{"formula": "ScVO3", "sg": "Pnma", "xc": "PBEsol", "maximum local spin moment [μB]": 1.508}
{"formula": "L12 MnPd3", "sg": "Pm-3m", "case": "(111) surface, 6.7 Å film", "xc": "HISS", "maximum local spin moment [μB]": 4.579}
{"formula": "MgCoO3", "sg": "R-3", "case": "(0001) surface, 13.5 Å film", "xc": "HSE06", "maximum local spin moment [μB]": 1.045}
{"formula": "ScCr₂AlS₆", "sg": "R3", "xc": "r²SCAN+rVV10", "maximum local spin moment [μB]": 2.888}